Task: estimate the PBE+D3(BJ) result for P substituting for Se (site 1 of 4) in WMoS2Se2 (P3m1) (1 in 12) (remark: doubtful).
Answer: total magnetic moment per cell 0.212 μ_B and max. atomic spin moment ms 0.040 μ_B

Task: estimate the DFT-PBE result for a neutral germanium vacancy defect (v_Ge) (site 1 of 5) in ordered Ge2.5Sn0.5N4 (Pm) (28-atom cell).
Answer: total magnetic moment per cell 4 μ_B

Task: estimate the DFT-PBE result for a neutral N vacancy (site 2 of 3) in ScGaAlN3 (Imm2) (30-atom cell) (remark: doubtful).
Answer: total magnetic moment per cell 0.262 μ_B and max. atomic spin moment ms 0.029 μ_B

Q: What does PBE+D3(BJ) give for substitutional bismuth on the tin site (Bi_Sn) (next to 3 S and 3 Se) in SnSSe (Cm) (12.5% Bi) (remark: doubtful: the moment doesn't fit the electron count, so bands are partly filled on this k-mesh)?
A: The total magnetic moment per cell is 0.552 μ_B and the max. atomic spin moment ms is 0.058 μ_B.

Q: What does DFT-PBEsol give for a neutral fluorine vacancy defect (v_F) in calcium difluoride (CaF2) (Fm-3m) (24-atom cell)?
A: The total magnetic moment per cell is 1 μ_B and the max. atomic spin moment ms is 0.030 μ_B.

Task: estimate the r2SCAN+D3(BJ) result for the neutral fluorine self-interstitial (F_i) in tetragonal zinc(II) fluoride (24-atom cell).
Answer: total magnetic moment per cell 1 μ_B and max. atomic spin moment ms 0.460 μ_B

Task: estimate the RPBE result for substitutional tantalum on the silicon site (Ta_Si) in ordered Si0.5Ge0.5 (Pmma) (1 in 16).
Answer: total magnetic moment per cell 0.954 μ_B and max. atomic spin moment ms 0.518 μ_B

Q: What does DFT (LDA) give for substitutional arsenic on the sulfur site (As_S) (site 1 of 3) in Sn2PtS6 (P-3m1) (1 in 24) (remark: doubtful: the moment doesn't fit the electron count, so bands are partly filled on this k-mesh)?
A: The total magnetic moment per cell is 0.626 μ_B and the max. atomic spin moment ms is 0.081 μ_B.

Task: estimate the DFT (LDA) result for Zn substituting for B in a sheet of BN (under +1.6% of biaxial strain in its plane, 1 in 16).
Answer: total magnetic moment per cell 1 μ_B and max. atomic spin moment ms 0.221 μ_B

Task: estimate the DFT-PBEsol result for a neutral Ga vacancy (site 2 of 2) in ScAlGa2N4 (R3m) (under +0.8% of biaxial strain in the (0001) plane, 32-atom cell) (remark: doubtful: the moment doesn't fit the electron count, so bands are partly filled on this k-mesh).
Answer: total magnetic moment per cell 1.63 μ_B and max. atomic spin moment ms 0.120 μ_B

Task: estimate the DFT-PBE result for substitutional nickel on the lithium site (Ni_Li) (6-fold site) in Li2NbSbO6 (R3) (1 in 8) (remark: doubtful: the moment doesn't fit the electron count, so bands are partly filled on this k-mesh).
Answer: total magnetic moment per cell 1.889 μ_B and max. atomic spin moment ms 1.482 μ_B

Q: What does DFT-PBEsol give for a neutral lanthanum antisite on the niobium site (La_Nb) (site 2 of 2) in LaYNb2O8 (C2) (24-atom cell)?
A: The total magnetic moment per cell is 1.999 μ_B and the max. atomic spin moment ms is 0.402 μ_B.

Q: What does mBJ give for a neutral As vacancy (site 3 of 3) in Al6PAs3Sb2 (Cm) (36-atom cell) (remark: doubtful)?
A: The total magnetic moment per cell is 1 μ_B.

Q: What does r2SCAN+rVV10 give for substitutional silver on the zinc site (Ag_Zn) in zinc germanium dinitride (ZnGeN2) (R3m) (14.3% Ag)?
A: The total magnetic moment per cell is 1.074 μ_B and the max. atomic spin moment ms is 0.165 μ_B.

Q: What does DFT (LDA) give for a neutral lattice vacancy (v_C) (site 2 of 2) in graphite (carbon) (P63/mmc) (36-atom cell) (remark: doubtful: the moment doesn't fit the electron count, so bands are partly filled on this k-mesh)?
A: The total magnetic moment per cell is 1.333 μ_B and the max. atomic spin moment ms is 0.136 μ_B.

Task: estimate the r2SCAN+D3(BJ) result for substitutional lead on the gallium site (Pb_Ga) (site 1 of 2) in ordered Ga0.5Al0.5N (P3m1) (25% Pb) (remark: doubtful: the moment doesn't fit the electron count, so bands are partly filled on this k-mesh).
Answer: total magnetic moment per cell 0.829 μ_B and max. atomic spin moment ms 0.151 μ_B

Q: What does DFT (LDA) give for Sb substituting for Se in CdHgSeTe (R3m) (1 in 7) (remark: doubtful)?
A: The total magnetic moment per cell is 0.000 μ_B and the max. atomic spin moment ms is 0.000 μ_B.

Q: What does LDA+U give for Au substituting for Zn in Mg3ZnO4 (C2/m) (1 in 4)?
A: The total magnetic moment per cell is 1 μ_B and the max. atomic spin moment ms is 0.461 μ_B.

Q: What does DFT (r2SCAN) give for substitutional nitrogen on the oxygen site (N_O) (next to 1 Nb, 1 Pb and 1 Sc) in ScPb2NbO6 (Amm2) (16.7% N)?
A: The total magnetic moment per cell is 1 μ_B and the max. atomic spin moment ms is 0.290 μ_B.

Task: estimate the PBE+D3(BJ) result for a neutral gallium vacancy defect (v_Ga) (site 4 of 4) in ordered GaTe0.5Se0.25S0.25 (P3m1) (32-atom cell) (remark: doubtful).
Answer: total magnetic moment per cell 0.168 μ_B and max. atomic spin moment ms 0.022 μ_B

Q: What does DFT (r2SCAN) give for a neutral hydrogen interstitial (H_i) in TaNbO5 (Pm) (28-atom cell)?
A: The total magnetic moment per cell is 1 μ_B and the max. atomic spin moment ms is 0.377 μ_B.

Task: estimate the DFT-PBEsol result for a neutral hydrogen vacancy defect (v_H) in NaCl-type rubidium hydride (32-atom cell).
Answer: total magnetic moment per cell 1 μ_B and max. atomic spin moment ms 0.015 μ_B

Q: What does DFT-PBEsol give for a neutral gallium vacancy defect (v_Ga) in ordered CuGa0.5Al0.5O2 (P-3m1) (32-atom cell)?
A: The total magnetic moment per cell is 2.999 μ_B and the max. atomic spin moment ms is 0.232 μ_B.

Q: What does DFT-PBE give for substitutional copper on the mercury site (Cu_Hg) in Cd2HgS3 (P3m1) (1 in 4) (remark: doubtful)?
A: The total magnetic moment per cell is 0.444 μ_B and the max. atomic spin moment ms is 0.147 μ_B.

Q: What does DFT-PBE give for substitutional oxygen on the fluorine site (O_F) in potassium tetrafluoroaurate(III) (KAuF4) (I4/mcm) (1 in 16)?
A: The total magnetic moment per cell is 1 μ_B and the max. atomic spin moment ms is 0.683 μ_B.

Q: What does DFT (r2SCAN) give for substitutional aluminum on the germanium site (Al_Ge) (site 3 of 4) in Ge2SiN4 (Pm) (1 in 12) (remark: doubtful: the moment doesn't fit the electron count, so bands are partly filled on this k-mesh)?
A: The total magnetic moment per cell is 0.862 μ_B and the max. atomic spin moment ms is 0.168 μ_B.

Task: estimate the DFT (r2SCAN) result for a neutral Ga vacancy (site 3 of 5) in Ga5Al3As8 (P3m1) (48-atom cell) (remark: doubtful: the moment doesn't fit the electron count, so bands are partly filled on this k-mesh).
Answer: total magnetic moment per cell 1.667 μ_B and max. atomic spin moment ms 0.148 μ_B

Task: estimate the DFT-PBE result for substitutional nickel on the lithium site (Ni_Li) in ordered Na0.5Li0.5Ta0.5Nb0.5O3 (R3) (1 in 4).
Answer: total magnetic moment per cell 1.005 μ_B and max. atomic spin moment ms 1.161 μ_B

Task: estimate the DFT-PBEsol result for a neutral carbon vacancy defect (v_C) in zinc-blende carborundum (54-atom cell) (remark: doubtful: the moment doesn't fit the electron count, so bands are partly filled on this k-mesh).
Answer: total magnetic moment per cell 0.622 μ_B and max. atomic spin moment ms 0.034 μ_B

Q: What does LAK give for a neutral nitrogen vacancy defect (v_N) (site 2 of 2) in beta-tritin tetranitride (28-atom cell) (remark: doubtful)?
A: The total magnetic moment per cell is 0.481 μ_B and the max. atomic spin moment ms is 0.125 μ_B.

Q: What does DFT-PBE give for a neutral Bi vacancy (site 2 of 2) in Bi2TiMoO8 (C2) (24-atom cell) (remark: doubtful)?
A: The total magnetic moment per cell is 0.405 μ_B and the max. atomic spin moment ms is 0.048 μ_B.

Task: estimate the TASK result for substitutional zinc on the lithium site (Zn_Li) (6-fold site) in Li2TiMoO6 (R3) (25% Zn) (remark: doubtful).
Answer: total magnetic moment per cell 1 μ_B and max. atomic spin moment ms 0.689 μ_B